{"compound": "TaCoIrNi", "space_group": "Pmmm, #47", "method": "LDA", "MCA energy (positive for easy-axis anisotropy) [meV/atom]": 0.012, "MCA energy density (+ easy axis, − easy plane) [MJ/m³]": 0.154, "orbital magnetic moment of the most magnetic element [Bohr magnetons]": 0.033, "polycrystalline Poisson's ratio ν (Hill average)": 0.285, "polycrystalline longitudinal elastic wave velocity v_l [km/s]": 5.573, "transverse elastic wave velocity in the polycrystal [km/s]": 3.054}
{"compound": "CoPd3", "space_group": "R-3m", "system": "at 5 GPa", "method": "PBEsol", "remark": "doubtful", "MCA energy (positive for easy-axis anisotropy) [meV/atom]": 0.201, "MCA energy density (+ easy axis, − easy plane) [MJ/m³]": 2.407, "expt.": "Co0.25Pd0.75 (alloy, Fm-3m): magnetic anisotropy constant 0.07 MJ/m³ (perpendicular film anisotropy Ku = MsHk/2, 50 nm sputtered film on MgO seed, nominal composition, approximate)"}
{"compound": "MgCoIrSn", "space_group": "F-43m, #216", "system": "ε_biax = +3% in the (110) plane, all other strains zero", "method": "PBEsol", "remark": "doubtful: the differences between the cells may be largely numerical noise or rounding", "MCA energy (positive for easy-axis anisotropy) [meV/atom]": -0.001, "MCA energy density (+ easy axis, − easy plane) [MJ/m³]": -0.010}
{"compound": "NbIrCo6", "space_group": "P4/mmm, #123", "method": "PBEsol", "remark": "doubtful", "MCA energy (positive for easy-axis anisotropy) [meV/atom]": 0.044, "MCA energy density (+ easy axis, − easy plane) [MJ/m³]": 0.616}
{"compound": "ordered FeIn0.2Al0.8", "space_group": "P4/mmm, #123", "method": "PBEsol", "remark": "doubtful", "MCA energy (positive for easy-axis anisotropy) [meV/atom]": -0.052, "MCA energy density (+ easy axis, − easy plane) [MJ/m³]": -0.666}
{"compound": "CoPt2Cu3", "space_group": "Pmmm, #47", "system": "ε_biax = +1.5% in the (001) plane, all other strains zero", "method": "PBEsol", "remark": "doubtful", "MCA energy (positive for easy-axis anisotropy) [meV/atom]": 0.007, "MCA energy density (+ easy axis, − easy plane) [MJ/m³]": 0.086}
{"compound": "MnPtCu2", "space_group": "P4/mmm, #123", "method": "PBEsol", "remark": "doubtful", "MCA energy (positive for easy-axis anisotropy) [meV/atom]": -0.309, "MCA energy density (+ easy axis, − easy plane) [MJ/m³]": -3.834}
{"compound": "Al2Co5Ni", "space_group": "I4/mmm, #139", "method": "PBEsol", "remark": "doubtful", "MCA energy (positive for easy-axis anisotropy) [meV/atom]": -0.055, "MCA energy density (+ easy axis, − easy plane) [MJ/m³]": -0.798}
{"compound": "FeAu2In", "space_group": "Pmmm, #47", "method": "LDA", "remark": "doubtful", "MCA energy (positive for easy-axis anisotropy) [meV/atom]": 0.249}
{"compound": "VMnIrAu", "space_group": "Pmmm, #47", "method": "LDA", "remark": "doubtful", "MCA energy (positive for easy-axis anisotropy) [meV/atom]": -0.565, "MCA energy density (+ easy axis, − easy plane) [MJ/m³]": -6.711, "orbital magnetic moment of the most magnetic element [Bohr magnetons]": 0.018, "polycrystalline Poisson's ratio ν (Hill average)": 0.257, "polycrystalline longitudinal elastic wave velocity v_l [km/s]": 5.284, "transverse elastic wave velocity in the polycrystal [km/s]": 3.021}